Simulation summary

| Crystal | Space group | Case | Functional | Remark | Result |
|---|---|---|---|---|---|
| CsAuC2 | P4/mmm | (110) surface, 6.7 Å film | optB88-vdW | - | electron affinity χ 2.64 eV |
| WMoSSe₃ | - | Nb_W center in a sheet, substitution level 1/6 | HSE | doubtful | WF 5.75 eV |